## CsRbSnClI5 (Imm2)
PBE results
remark: doubtful: the gap is so narrow that the bands may be inverted
me*: 0.23 mₑ

## Mg4Ge2SnSiN8 (P1, No. 1)
PBE results
me*: 0.26 mₑ

## Ga2SeS (P63mc), sheet, 1 layer
PBE+D3(BJ) results
me*: 0.19 mₑ

## W2Mo2S7Se (Pm, No. 6)
r2SCAN results
remark: doubtful
me*: 0.58 mₑ

## beta-yttrium disilicate (C2/m, No. 12)
SCAN results
me*: 0.54 mₑ

## antimony oxysulfide (Sb2OS2) (C2/m, No. 12), 2D form, N = 2 layers
r2SCAN+D3(BJ) results
me*: 0.93 mₑ

## WMoS2Se2 (Cm, No. 8), 2D form, 1 monolayer
r2SCAN+D3(BJ) results
me*: 0.42 mₑ

## Mg2GeO2Se2 (Cm)
PBEsol results
me*: 0.27 mₑ

## Mg6AsP3 (R-3m, No. 166)
PBEsol results
me*: 0.29 mₑ

## 3R-WS2 (R3m), sheet, 1 layer
PBE+D3(BJ) results
me*: 0.31 mₑ

## Sc3GaInN5 (Fmm2, No. 42)
PBEsol results
me*: 0.26 mₑ

## BaSr3F8 (Pm-3m, No. 221)
PBEsol results
me*: 0.51 mₑ

## Ga2TeSe (P6_3mc, No. 186), 2D form, 1 monolayer
revTPSS results
me*: 0.16 mₑ

## Ga8Se5Te3, 2D form
MS2 results
me*: 0.20 mₑ

## In4P3Sb (P-43m, No. 215)
LAK results
me*: 0.06 mₑ

## TaNb3N4O4 (Cm, No. 8)
PBEsol results
me*: 0.86 mₑ

## SnSiO4 (I4_1md, No. 109)
TPSS results
me*: 0.28 mₑ

## Cu3AgBr4 (P-43m, No. 215)
PBE results
me*: 0.13 mₑ

## Na3LiNb4O12 (R3, No. 146)
PBEsol results
me*: 1.02 mₑ

## AlVC2 (R3m, No. 160)
r2SCAN results
me*: 0.64 mₑ

## SnSSe (Cm), sheet, 1 layer
PBE+D3 results
remark: doubtful
me*: 0.34 mₑ

## α-molybdenum trioxide, 2D form, 1 monolayer
rev-vdW-DF2 results
me*: 0.60 mₑ

## CdZnBr4 (C2/m)
GLLB-SC results
me*: 0.31 mₑ

## Na6Mn2C2AsPO14 (Pm, No. 6)
PBE results
me*: 0.57 mₑ

## CsPbI2Br perovskite (P4/mmm, No. 123)
PBE results
me*: 0.18 mₑ

## Zr2SnGeO8 (P2/m, No. 10)
PBEsol results
me*: 0.38 mₑ

## Cd3ZnTeSSe2 (Cm)
PBEsol results
me*: 0.06 mₑ

## Ga2Al2PN3 (Fmm2)
optB88-vdW results
me*: 0.22 mₑ

## Na3LiAgCl3Br2 (Imm2)
PBEsol results
me*: 0.40 mₑ

## GaAl4As2P3 (P1, No. 1)
PBEsol results
remark: doubtful
me*: 0.32 mₑ

## ZnCdV2O7 (C2)
PBE+U results
remark: doubtful
me*: 2.08 mₑ

## Au3AsS3 (R3c, No. 161)
LDA results
remark: doubtful
me*: 0.29 mₑ